## clean (0001)-oriented α-Al2O3 surface, surface Al atom (bonded to 3 O, and to N of the adsorbate; 0.6 Å above the adsorbate-free surface's top heavy atom) beside the adsorbed product of the step NH3 → NH2* + H* (NH3 dissociates at a bond to H), adsorbed at an areal density of 0.73/nm²
HSE06 ΔSCF on r²SCAN+rVV10 geometries results
remark: its calibration, in a metal, may not carry over; the product may have lower forms
E_B(Al 2p3/2) (adsorbate-free surface E_vac = 0, calibrated to one experimental line): 78.01 eV

## pristine AlN (10-10) facet, surface Al atom (bonded to 3 N, and to C of the adsorbate; 0.2 Å above the adsorbate-free surface's top heavy atom) beside reacted hexafluorobutadiene (split into 3 × F (on Al) and C4F3 (on Al and N)), adsorbed at an areal density of 1.08/nm²
r²SCAN ΔSCF on r²SCAN+rVV10 geometries results
remark: its lab check passed, but had no case like this; its calibration, in a metal, may not carry over; other products may be lower
E_B(Al 2p3/2) (adsorbate-free surface E_vac = 0, calibrated to one experimental line): 77.93 eV

## dehydrated amorphous SiO2 with strained, exposed Si sites and 1.4 free OH/nm², Al atom (in C2H6Al; bonded to 2 C, and to 2 O of the surface) of the adsorbed product of the step O-H* + AlMe3 → O-AlMe2* + CH4, adsorbed at an areal density of 0.69/nm²
HSE06 ΔSCF on r²SCAN+rVV10 geometries results
remark: its lab check passed, but had no case like this; one small patch, and a learned potential made the glass; the surface is metastable, as it has a lower form; its calibration, in a metal, may not carry over; the product may have lower forms
E_B(Al 2p3/2) (adsorbate-free surface E_vac = 0, calibrated to one experimental line): 79.02 eV

## bare Al(111) surface, surface Al atom (bonded to 9 Al, and to Al of the adsorbate; level with the adsorbate-free surface's top heavy atom; one of 2 alike) beside the adsorbed product of the step AlHMe2 → AlMe2* + H*, adsorbed at an areal density of 0.91/nm²
PBEsol ΔSCF on r²SCAN+rVV10 geometries results
remark: its lab check passed, but had no case like this; the product may have lower forms
Al 2p3/2 core-level binding energy relative to E_F (calibrated against one experimental peak): 72.53 eV
ΔE_B(Al 2p3/2) relative to the substrate line: -0.11 eV